Calculated properties

* CrB-type YSi (space group Cmcm): a learned potential, Reuss's bound at 300 K, on a structure that the potential relaxed and DFT didn't MLFF Reuss bound on the bulk modulus at T = 300 K 94.5 GPa